Computed values

Ca2RhAg (P4/mmm) by r2SCAN → formation energy per atom -0.28 eV/atom
Sc3AuN (Pm-3m) by r2SCAN → formation energy per atom -1.29 eV/atom
Pd3PtBi2 (Immm) by r2SCAN → formation energy per atom -0.19 eV/atom
zirconium(I) chloride (P-3m1) by r2SCAN+rVV10 → formation energy per atom -1.51 eV/atom [experiment: ZrCl (R-3m): formation enthalpy = -63 kcal/mol (single crystal, 298.15 K)]
CoPtZn6 (Fmmm) by r2SCAN → formation energy per atom -0.17 eV/atom
SrMnCl4 (I41/amd) by r2SCAN+U+rVV10 → formation energy per atom -2.17 eV/atom
Co7Ir3 (C2/m) by r2SCAN → formation energy per atom 0.04 eV/atom
Sc2Rh3Pd3 (Pmmm) by r2SCAN → formation energy per atom -0.69 eV/atom
Pd3AuSb8 (R-3) by r2SCAN → formation energy per atom -0.28 eV/atom
Rb2LiMnCl5 (Cmc21) by r2SCAN+U+rVV10 → formation energy per atom -1.98 eV/atom
CH8BN (Pnma) by r2SCAN+rVV10 → formation energy per atom -0.24 eV/atom
K3Li2RuF9 (P-3m1) by r2SCAN → formation energy per atom -2.77 eV/atom
C13H17NO4 (P-1) by r2SCAN+rVV10 → formation energy per atom -0.31 eV/atom
Nb3Fe8Al (R3m) by r2SCAN → formation energy per atom -0.08 eV/atom
YCo6P4 (P-6m2) by r2SCAN → formation energy per atom -0.69 eV/atom
Ra4CaS5 (R-3m) by r2SCAN+rVV10 → formation energy per atom -2.28 eV/atom
Ba2RhAuGa (P4/nmm) by r2SCAN → formation energy per atom -0.68 eV/atom
PrZn11 (I41/amd) by r2SCAN → formation energy per atom -0.26 eV/atom
La5NSe4 (I4/mmm) by r2SCAN+rVV10 → formation energy per atom -2.06 eV/atom
Sr5LaN4 (C2/m) by r2SCAN → formation energy per atom -0.78 eV/atom
Cs3Mo2O8H (C2/m) by r2SCAN → formation energy per atom -2.13 eV/atom
YCrGe3 (P63/mmc) by r2SCAN → formation energy per atom -0.38 eV/atom
Li2Cu2PaTe4 (C2/m) by r2SCAN+rVV10 → formation energy per atom -0.73 eV/atom
Nb8O3(PO4)(P2O7)7 (P1) by r2SCAN → formation energy per atom -2.50 eV/atom
Nb6AlSn (Pm-3) by r2SCAN → formation energy per atom -0.22 eV/atom
RbAs4O6I (P6/mmm) by r2SCAN+rVV10 → formation energy per atom -1.42 eV/atom
K2PaWO6 (Fm-3m) by r2SCAN → formation energy per atom -2.79 eV/atom
Ca3HfZr2N6 (C2/m) by r2SCAN → formation energy per atom -1.78 eV/atom
Y2BiP (R-3m) by r2SCAN+rVV10 → formation energy per atom -1.47 eV/atom
ZnBeSe2 (Pmn21) by r2SCAN → formation energy per atom -0.86 eV/atom
CrRuO4 (I41md) by r2SCAN+U → formation energy per atom -1.70 eV/atom
Sc2Cu2Zn15 (R-3m) by r2SCAN → formation energy per atom -0.20 eV/atom